Calculations on Zn8Se7S(100) [No. 216] (outermost layer half a plane of Zn, subsurface 4 Se, from the bulk band edges) with DFT-HSE06 yield a VBM depth below vacuum of 5.94 eV.
With r²SCAN with HSE06 band edges, we obtain for an As vacancy in β-LiAsSe2 a 300 K emission peak width (FWHM) for capture of a VBM hole by the 0 charge state of 0.32 eV.
With DFT-r2SCAN, we obtain for the (001) facet of strontium gallium sulfide (Sr2Ga2S5) [No. 61] (outermost layer half a plane of Sr, subsurface half a plane of Sr and S) a surface LUMO depth below the bulk conduction band minimum of 0.19 eV and an isotropic surface stress f (tensile positive) of 0.0 N/m.
With r²SCAN with HSE06 band edges, we obtain for Ce on In's site in In3GaO6 [R-3] (remark: further charges may be stable) a (+/0) defect level above the top of the valence band of 2.08 eV and a (+/0) defect level below the bottom of the conduction band of 0.91 eV.